Calculated properties

Crystal; System; Method; Remark; Most negative segregation energy among the sites, from the most stable site in bulk Cu (negative = attractive) [eV]
N at the interface of a Σ13 (320)[001] symmetric tilt bicrystal of fcc Cu; 1.45 solute atoms per nm²; r2SCAN meta-GGA; this method missed its lab check; -0.78